Task: estimate the r2SCAN+rVV10//rev-vdW-DF2 result for atomic Mo adsorbed on Si-terminated tetragonal MoSi2(112) precovered with 7.3 Si per nm² (1.24 nm² cell) (remark: the same calculation in rev-vdW-DF2 missed its lab check on clean surfaces; the search may have missed a lower arrangement of the layer).
Answer: formation energy with respect to Mo(s) -0.24 eV and shift in adsorption energy vs. the clean surface (positive if weaker) -0.88 eV

Task: estimate the optB88-vdW//rev-vdW-DF2 result for the CH$_2$CH(C)O/Mo(321) adsorption system (remark: the same calculation in rev-vdW-DF2 missed its lab check).
Answer: E$_{form}$ (ref. CH$_4$(g), H$_2$O(g), H$_2$(g)) 1.53 eV

Task: estimate the rev-vdW-DF2 result for Ta(HF)NF on N-terminated ε-TaN(10-11) (remark: this method missed its lab check).
Answer: energy of formation from Ta(s), HF(g), NH$_3$(g) and H$_2$(g) -3.68 eV

Q: What does PBEsol on r2SCAN geometries give for a neutral Ti vacancy in Ti2N (P42/mnm) (rich limits set by the pure elements or spontaneous vacancies, ignoring other compounds) (remark: not checked against measurements)?
A: The Ti-rich formation energy is 4.10 eV and the N-rich formation energy is 1.89 eV.

Task: estimate the DD-PBE0 result for one added water molecule (whole or as two hydroxyls) in amorphous In-Zn oxide (In:Zn = 1:2) (at a site beside a void where it rests at charge 0 as two hydroxyls, with O bonded to In at 2.12 Å, In at 2.20 Å, and O bonded to Zn at 1.99 Å, In at 2.25 Å, In at 2.33 Å, Fermi level at the conduction band minimum, against water vapour) (remark: a learned potential made the glass; not checked against measurements, and a related check on crystals missed; without dispersion; one site in one model).
Answer: E$_f$ (q = 0) -0.33 eV

Task: estimate the r2SCAN+rVV10//rev-vdW-DF2 result for NCCN adsorbed on Ir(111) (remark: the same calculation in rev-vdW-DF2 missed its lab check).
Answer: E$_{form}$ (ref. NH$_3$(g), CH$_4$(g), H$_2$(g)) 5.77 eV

Q: What does optB88-vdW//rev-vdW-DF2 give for C$_2$H$_5$ on the Co/Si-terminated CoSi(100) surface at an initial Si adatom coverage of 15.4 nm⁻² (1.17 nm² cell) (remark: the same calculation in rev-vdW-DF2 missed its lab check on clean surfaces; the surface itself rearranges; the layer rearranges into a higher form than its reference, and a lower one may exist)?
A: The formation energy referenced to gas-phase CH$_4$ and H$_2$ is 0.26 eV and the shift in adsorption energy vs. the clean surface (positive if weaker) is -0.49 eV.

Q: What does HSE06 hybrid DFT give for oxygen vacancy in 1:3:2 amorphous In-Ga-Zn oxide (In:Ga:Zn cation ratio) (mean over 3 sites with 1 In + 1 Ga + 2 Zn around the O site, Fermi level at the conduction band minimum, against ½O2) (remark: a learned potential made the glass; not checked against measurements)?
A: The E$_f$ (q = +2) is 4.12 eV and the E$_f$ (q = 0) is 3.42 eV.